At the PBE+D3(BJ) level, a sheet of In2SeS in Cm (1 layer) shows an energy of cleavage of 0.47 J/m^2. According to MACE-MPA-0 (machine-learned potential), the neutral point defect V_Al (site 3 of 4) in Al4 As3 Bi1 in P3m1 (32-atom cell, from the pure elements) has a formation energy E_f of 1.48 eV. At the PBEsol level, the (11-20) surface of Lu2Pt2BiSb in R3m (6.9 Å film) shows a surface energy per unit area of 1.28 J/m^2. At the PBE level, the (010) surface plane of Al1 As3 Ga2 in Imm2 (12.2 Å film) shows an ionization potential (IP) of 5.10 eV. According to PBE, the point defect C_N in a sheet of boron nitride (1 in 16) has an electron affinity (EA) of 4.82 eV. At the PBEsol level, Al1 In2 P2 Sb1 in P3m1 shows a calculated highest occupied to lowest unoccupied eigenvalue gap of 0.000 eV. According to MACE-MPA-0 (machine-learned potential), the (001) surface plane of baddeleyite-type hafnia (5.2 Å film) has a surface energy per unit area of 0.98 J/m^2. At the LDA level, the (100) surface plane of Nb1 Sc1 Si2 in Pmn2₁ (7.4 Å film) shows a work function of 3.82 eV.